CrWTaP3 [P3m1], same cell size and shape as TaWMoP3 by DFT-r2SCAN → density of states within about 0.2 eV of the Fermi level 0.552 states/eV per atom
Tl2SbBi [P4/mmm], ε_[001] = -2%, uniaxial by DFT-PBE → density of states within about 0.2 eV of the Fermi level 0.469 states/eV per atom, mean Fermi velocity 6.540 10⁵ m/s
Au7Cu3 [C2], +3% biaxial strain in the (100) plane, other dimensions held by WC (remark: doubtful: the k-mesh, or the interpolation on it, may be too coarse) → density of states within about 0.2 eV of the Fermi level 0.349 states/eV per atom
NiPtCoMn [Pmmm], under biaxial strain of +4.5% in the (001) plane, other dimensions fixed by vdW-DF2 → density of states within about 0.2 eV of the Fermi level 1.118 states/eV per atom, mean Fermi velocity 2.876 10⁵ m/s, spin polarisation near the Fermi level -64.22 %, largest spin moment on one atom 3.852 μB, energy relative to the unstrained cell 41.31 meV/atom, mean in-plane stress, positive in tension 9.502 GPa
WC [P63mc], +1% (0001) biaxial strain by DFT-PBEsol (remark: doubtful) → density of states within about 0.2 eV of the Fermi level 0.418 states/eV per atom
PdNi3 [Cmmm] by LAK → density of states within about 0.2 eV of the Fermi level 0.566 states/eV per atom, mean Fermi velocity 4.201 10⁵ m/s, spin polarisation near the Fermi level -52.21 %, largest spin moment on one atom 0.970 μB
HfZrSiGe [Pmm2] by optB86b-vdW → density of states within about 0.2 eV of the Fermi level 0.382 states/eV per atom
Hf5C2N3 [R-3m] by DFT-r2SCAN → density of states within about 0.2 eV of the Fermi level 0.209 states/eV per atom
rock salt ZrN by DFT-PBE → density of states within about 0.2 eV of the Fermi level 0.332 states/eV per atom, mean Fermi velocity 10.29 10⁵ m/s
Mo2As3 [C2/m] by rSCAN → density of states within about 0.2 eV of the Fermi level 0.373 states/eV per atom
epsilon-FeSi-type NiSi, ε_[001] = +1%, uniaxial by DFT-PBEsol → density of states within about 0.2 eV of the Fermi level 0.332 states/eV per atom, energy relative to the unstrained cell 0.333 meV/atom, uniaxial stress, positive in tension 0.981 GPa
CuC2N2S2, sheet by AM05 → density of states within about 0.2 eV of the Fermi level 0.266 states/eV per atom
CaF2-type CoSi2, -1% (111) biaxial strain by DFT (LDA) → density of states within about 0.2 eV of the Fermi level 0.336 states/eV per atom, mean Fermi velocity 7.596 10⁵ m/s, energy relative to the unstrained cell 3.020 meV/atom, mean in-plane stress, positive in tension -3.860 GPa
SnMoSe4 [P-6m2] by DFT-r2SCAN → density of states within about 0.2 eV of the Fermi level 0.265 states/eV per atom
D022-Ga3Ti, +1.6% (100) biaxial strain by LAK → density of states within about 0.2 eV of the Fermi level 0.307 states/eV per atom, mean Fermi velocity 6.446 10⁵ m/s
MnFePtPd [Pmmm], on the lattice of MnFePtNi by WC → density of states within about 0.2 eV of the Fermi level 1.141 states/eV per atom, spin polarisation near the Fermi level -12.66 %, largest spin moment on one atom 3.159 μB
Ti3Hf2SiCN3 [Imm2], pressure: 6 GPa by DFT-r2SCAN → density of states within about 0.2 eV of the Fermi level 0.380 states/eV per atom
TaNbMo3 [Cm], -2% uniaxial strain along [010] by rev-vdW-DF2 → density of states within about 0.2 eV of the Fermi level 0.524 states/eV per atom, energy relative to the unstrained cell 6.928 meV/atom, uniaxial stress, positive in tension -6.950 GPa
Al8NaBa [Cmmm] by AM05 (remark: doubtful) → density of states within about 0.2 eV of the Fermi level 0.263 states/eV per atom
SrTiNi2Zn [Amm2], -1% biaxial strain in the (001) plane by DFT-r2SCAN → density of states within about 0.2 eV of the Fermi level 0.735 states/eV per atom, energy relative to the unstrained cell 0.837 meV/atom, mean in-plane stress, positive in tension -0.683 GPa
Al2Ni2CoTi [Amm2], pressure: 4 GPa by DFT-r2SCAN → density of states within about 0.2 eV of the Fermi level 0.593 states/eV per atom
W2N [I41/amd] by PBE+rVV10L → density of states within about 0.2 eV of the Fermi level 0.567 states/eV per atom
Ba2SrSi6 [P-3m1] by DFT (LDA) → density of states within about 0.2 eV of the Fermi level 0.315 states/eV per atom
Pt2SSe3 [P3m1] by PBE+D3(BJ) (remark: doubtful) → density of states within about 0.2 eV of the Fermi level 0.203 states/eV per atom
Ta2W2MoN5 [P3m1], +0.8% biaxial strain in the (0001) plane by DFT-PBE (remark: doubtful: the k-mesh, or the interpolation on it, may be too coarse) → density of states within about 0.2 eV of the Fermi level 0.399 states/eV per atom
BiGaFe2Pr [I4mm] by SCAN (remark: 4f moments left out) → density of states within about 0.2 eV of the Fermi level 0.514 states/eV per atom, spin polarisation near the Fermi level -30.64 %, largest spin moment on one atom 2.597 μB
NiNbSi4 [F222], pressure: 6 GPa by optB88-vdW → density of states within about 0.2 eV of the Fermi level 0.711 states/eV per atom
NbTi [I41/amd] by DFT-r2SCAN → density of states within about 0.2 eV of the Fermi level 1.554 states/eV per atom
TiHfSi2 [P21/m], +2.4% (001) biaxial strain by WC → density of states within about 0.2 eV of the Fermi level 0.295 states/eV per atom
Cu2AgNi [P21/m], -2% (010) biaxial strain by LDA+SOC → density of states within about 0.2 eV of the Fermi level 0.468 states/eV per atom
ReMoS3Se [P3m1], -1% (0001) biaxial strain by DFT-PBE → density of states within about 0.2 eV of the Fermi level 0.361 states/eV per atom
AlBNSb [Cm], ε_[010] = -2.25%, uniaxial by vdW-DF-cx → density of states within about 0.2 eV of the Fermi level 0.312 states/eV per atom